DFT results

Within DFT-PBEsol, Hf2GeSiO8 [I-4, no. 82] (remark: without LO-TO splitting) is found to have a top zone-centre optical mode of 850 cm-1.
Within DFT-r2SCAN, monoclinic hafnium(IV) oxide ((001)-plane biaxial strain: +2.4%, cell clamped out of plane) (remark: doubtful) is found to have an elastic strain energy of 21.83 meV atom⁻¹.
Within PET-MAD-S 1.6 (machine-learned potential), Y3Ru [Pnma] (-3% biaxial strain in the (001) plane) is found to have an elastic strain energy of 13.57 meV atom⁻¹ and an average in-plane normal stress (+ tensile, − compressive) of -2.803 GPa.
Within DFT-PBEsol, LuNi2Si2 [I4/mmm, no. 139] (ε_biax = -1% in the (001) plane) is found to have an average volume per atom of 14.0 A^3/atom.